| Crystal | Symmetry | Case | Theory | Remark | Result |
|---|---|---|---|---|---|
| NaAu3HfTe4 | P-43m, cubic | +1.2% biaxial strain in the (001) plane | TPSS | - | hole mass (harmonic mean over directions) 0.341 m_e |
| Ag3In2Sn3 | R-3m | - | MS0 | - | density of states within about 0.2 eV of the Fermi level 0.327 states/eV per atom |
| NbSe2Cl2 | - | atomically thin sheet, +2% uniaxial strain in its plane, at right angles to a shortest lattice vector | HSE06 | - | electron affinity 3.79 eV |
| Eu2NiCuAs2 | P-6m2, hexagonal | - | HSE06 | - | formation energy -0.93 eV per atom |
| FeNi9Pd2 | P4/mmm, tetragonal | - | PET-OMat-S (machine-learned potential) | - | bulk modulus 188 GPa |
| NiAg4Cu3 | C2/m | - | SevenNet-0 (machine-learned potential) | - | shear modulus (Hill average) 25.66 GPa; Young's modulus (Hill average) 71.21 GPa; Poisson's ratio (Hill average) 0.388; longitudinal speed of sound in a polycrystal 3.854 km/s; transverse speed of sound in a polycrystal 1.651 km/s; elastic Debye temperature 225.2 K |
| YNiSn2 | Cmcm | - | r2SCAN | - | formation energy -0.56 eV per atom |
| Ag2SbInSe4 | Ama2 | - | MACE-MPA-0 (machine-learned potential) | without LO-TO splitting | highest zone-center phonon 208 cm⁻¹ |
| Cs2LiTiCl6 | P-3m1 | - | PBEsol | - | volume 26.6 Å³ per atom |
| Zr3TaMo8 | R3m, rhombohedral | - | r2SCAN | - | density 9.440 g/cm³; mean distance to the nearest neighbour 2.809 Å; lattice constant a 5.335 Å; lattice constant c 26.17 Å; mean distance from the Mo site to its 6 nearest neighbours 2.669 Å |
| Ta3Cu5 | P4/mmm | +0.8% biaxial strain in the (001) plane | PBEsol | - | density of states within about 0.2 eV of the Fermi level 0.837 states/eV per atom; mean in-plane stress, positive in tension 1.511 GPa |
| AsSb2Se4 | R-3m, rhombohedral | on the lattice of AsSb2Te4 | r²SCAN+rVV10 | doubtful: a control may not isolate what it is meant to, or may not be quite as described | density of states within about 0.2 eV of the Fermi level 0.318 states/eV per atom |